Formula; Symmetry; Functional; Mean electron mass [electron masses]
C9H8CuN4O3; No. 2; r2SCAN+rVV10; 48.00
CaBi2O(PO4)2; Pnma; r²SCAN; 1.70
AlNiNa2O4; No. 10; r2SCAN+U; 1.50
C12H15NO4S; P-1; r2SCAN+rVV10; 7.50
NdS3O11H; No. 14; r²SCAN; 3.60
ZnPb2Si2O7; No. 113; r²SCAN; 0.39
Na3Y2PuS6; C2/m; r²SCAN; 14.00
BaAu2GeSe2S2; C2; r2SCAN+rVV10; 0.40
ordered Hg0.25Zn0.75O; No. 31; r²SCAN; 0.07
C5H5NO3SZn; No. 14; r2SCAN+rVV10; 3.30
K2TlBiCl6; R3; r2SCAN+rVV10; 1.50
ScMnRbF6; No. 149; r2SCAN+U; 0.69